DFT results

1. strontium metaniobate [#162]: HSE06+BSE EB of the lowest-lying direct exciton 1.013 eV, spectral position of the lowest-energy bright exciton 4.437 eV, refractive index at 589 nm including excitonic effects 2.207
2. TlCaSCl [#160], 2D sheet, 2 layers: HSE06+BSE EB of the lowest-lying direct exciton 0.474 eV
3. LiBa4B3N6 [Im-3m]: HSE06+BSE EB of the lowest-lying direct exciton 0.537 eV, refractive index at 589 nm including excitonic effects 2.161
4. rubidium hexafluoridobromate(V) [#166]: HSE06+BSE EB of the lowest-lying direct exciton 2.916 eV, spectral position of the lowest-energy bright exciton 3.227 eV
5. Tl2ZnF4 [I4/mmm], (001) surface, 6.9 Å film: HSE06+BSE EB of the lowest-lying direct exciton 1.416 eV, spectral position of the lowest-energy bright exciton 3.900 eV
6. BiTaY2O8 [#119]: HSE06+BSE EB of the lowest-lying direct exciton 1.291 eV, spectral position of the lowest-energy bright exciton 2.526 eV
7. Mo2CaBaO8 [#82]: HSE06+BSE EB of the lowest-lying direct exciton 1.888 eV, spectral position of the lowest-energy bright exciton 3.958 eV, refractive index at 589 nm including excitonic effects 1.992
8. HfSeHBr [#160], 2D sheet, 1 layer: HSE06+BSE EB of the lowest-lying direct exciton 0.832 eV, spectral position of the lowest-energy bright exciton 2.263 eV
9. 4H-silver monoiodide, 2D sheet, 2 layers: HSE06+BSE EB of the lowest-lying direct exciton 0.573 eV, spectral position of the lowest-energy bright exciton 2.323 eV
10. WMoS2Te2 [Pm], sheet, 1 layer: HSE06+BSE EB of the lowest-lying direct exciton 0.483 eV, spectral position of the lowest-energy bright exciton 1.490 eV
11. Li2SeI6 [#148], 2D sheet, 1 layer: HSE06+BSE EB of the lowest-lying direct exciton 1.228 eV, spectral position of the lowest-energy bright exciton 1.452 eV
12. TiCuNaF6 [#149]: HSE06+BSE EB of the lowest-lying direct exciton 1.003 eV, spectral position of the lowest-energy bright exciton 1.585 eV, threshold energy for strong absorption (10 per micrometer) 1.485 eV
13. TiHfMg2O6 [#146]: HSE06+BSE EB of the lowest-lying direct exciton 1.047 eV, spectral position of the lowest-energy bright exciton 4.330 eV, refractive index at 589 nm including excitonic effects 2.145
14. AlPSiS [#156], 2D sheet, 1 layer: HSE06+BSE EB of the lowest-lying direct exciton 0.717 eV, spectral position of the lowest-energy bright exciton 2.380 eV
15. CdHfF6 [Fm-3m], (001) surface, 4.2 Å film: HSE06+BSE EB of the lowest-lying direct exciton 2.621 eV, spectral position of the lowest-energy bright exciton 4.253 eV
16. Bi2Te2O7 [#12]: G0W0+BSE EB of the lowest-lying direct exciton 0.471 eV, spectral position of the lowest-energy bright exciton 4.187 eV, refractive index at 589 nm including excitonic effects 2.235